Computed values

crystal, symmetry, case, theory, remark, result
In₃Al₂N₄As, "Imm2, No. 44", (001) plane strained biaxially by +1.6%, PET-MAD-S 1.6 (machine-learned potential), -, energy difference ΔE with respect to the unstrained lattice 3.525 meV/atom; average of the two in-plane principal stresses (tension taken as positive) 2.245 GPa
Cd₂Sn₂PSb₃, "C2, No. 5", (001) plane strained biaxially by +1.2%, DFT (PBEsol), -, energy difference ΔE with respect to the unstrained lattice 1.869 meV/atom; average of the two in-plane principal stresses (tension taken as positive) 0.811 GPa
HfRh₄In₂Si, "P4/mmm, No. 123", (001) plane strained biaxially by +2%, r2SCAN+SOC, doubtful, energy difference ΔE with respect to the unstrained lattice 6.841 meV/atom
tetragonal Cu₂CdGeSe₄, -, -1.2% strain applied along the [110] axis, r2SCAN meta-GGA, -, "energy difference ΔE with respect to the unstrained lattice 0.811 meV/atom; σ (uniaxial, tension positive) -0.879 GPa"
Y₃GaSe₄S₂, "P1, No. 1", (001) plane strained biaxially by +3.6%, r2SCAN meta-GGA, -, energy difference ΔE with respect to the unstrained lattice 19.11 meV/atom; average of the two in-plane principal stresses (tension taken as positive) 3.277 GPa
pyrochlore La₂Zr₂O₇, -, (111) plane strained biaxially by -1.2%, r2SCAN meta-GGA, -, energy difference ΔE with respect to the unstrained lattice 4.293 meV/atom; average of the two in-plane principal stresses (tension taken as positive) -4.064 GPa
Ti, R-3m, -0.8% uniaxial strain along [1-100], PET-OMAD-S (machine-learned potential), -, "energy difference ΔE with respect to the unstrained lattice 0.188 meV/atom; σ (uniaxial, tension positive) -0.390 GPa"
TiS₃, "P2₁/m, No. 11", +3% shear deformation between [010] and [001], r2SCAN+D3(BJ), -, energy difference ΔE with respect to the unstrained lattice 1.195 meV/atom; τ_shear 0.682 GPa
Sr₄NbSb₃O₁₄, "Cm, No. 8", (001) plane strained biaxially by +2%, SevenNet-l3i5 (machine-learned potential), -, energy difference ΔE with respect to the unstrained lattice 8.450 meV/atom; average of the two in-plane principal stresses (tension taken as positive) 4.496 GPa
VCo3, P63/mmc, +3% biaxial strain in the (0001) plane, MEAM (force field), -, energy difference ΔE with respect to the unstrained lattice 17.27 meV/atom; average of the two in-plane principal stresses (tension taken as positive) 7.825 GPa
BeHg4Se5, I-4, "+1.6% biaxial strain in the (100) plane, other dimensions held", SOGGA, -, energy difference ΔE with respect to the unstrained lattice 4.762 meV/atom; average of the two in-plane principal stresses (tension taken as positive) 1.850 GPa
Y₆CoBiSb, "P-6, No. 174", "biaxially strained by +3% in the (10-10) plane, cell otherwise fixed", PET-MAD-S 1.6 (machine-learned potential), -, energy difference ΔE with respect to the unstrained lattice 16.40 meV/atom; average of the two in-plane principal stresses (tension taken as positive) 3.237 GPa